Task: estimate the AM05 result for the lanthanum yttrium oxide LaY$_3$O$_6$ (space group P3m1).
Answer: calculated smallest direct gap 4.326 eV

Q: What does PBE+U give for the K-Na-Eu-Sn compound KNa$_3$EuSn$_6$ (space group P6$_3$/mmc)?
A: The magnetic moment is 0.63 μB per atom.

Q: What does RPBE+U give for rutile TiO$_2$ (at 4.5 GPa)?
A: The calculated smallest direct gap is 2.313 eV.
Measurements on TiO2 (rutile, P42/mnm) at ambient pressure find a smallest direct gap of 3.2 eV.

Task: estimate the MACE-MPA-0 (machine-learned potential) result for Ba4AlGa3Si4H4 (space group P3m1).
Answer: bulk modulus 49 GPa

Task: estimate the LDA result for Sc2HgS4 (space group P-42m).
Answer: hole mass (harmonic mean over directions) 1.460 m_e

Task: estimate the r²SCAN+rVV10 result for BeSO$_4$ (space group F$\bar{4}$3m).
Answer: electron effective mass 0.69 electron masses

Task: estimate the PET-OMat-S (machine-learned potential) result for the zirconium aluminum nitride Zr$_4$AlN$_3$ (space group P6$_3$/mmc).
Answer: shear modulus (Hill average) 108.2 GPa, Young's modulus (Hill average) 267.9 GPa, elastic constant C11 313.6 GPa, elastic constant C12 103.6 GPa, elastic constant C13 102.2 GPa and elastic constant C33 293.5 GPa

Task: estimate the r²SCAN result for ordered Ba$_{0.5}$Ca$_{0.5}$CrO$_3$ (space group P4/mmm) (under biaxial strain of -3% in the (001) plane) (remark: not the ground state; doubtful).
Answer: largest spin moment on one atom 1.964 μB